Calculations on Sc4Ru7Ge6 (Im-3m, cubic) with r2SCAN yield a bulk resistivity at room temperature of 95.0 μΩ-cm.